Calculated properties

[SOGGA11] In6PAs5 (C222), +2% biaxial strain in the (100) plane: strain-induced change in total energy = 3.360 meV atom⁻¹, avg. in-plane stress (+ = tension) = 0.979 GPa
[r²SCAN] Mg2AgF5 (Cmcm), (001) plane strained biaxially by +2%: strain-induced change in total energy = 4.074 meV atom⁻¹, avg. in-plane stress (+ = tension) = 2.598 GPa
[GGA-PBEsol] AgCdHgBSe4 (I-4), +2% uniaxial strain along [100]: strain-induced change in total energy = 1.039 meV atom⁻¹, uniaxial tensile stress (negative in compression) = 0.731 GPa
[EAM (force field)] AgCo4 (I4/m), (001) plane strained biaxially by -3%: strain-induced change in total energy = 7.951 meV atom⁻¹, avg. in-plane stress (+ = tension) = -3.799 GPa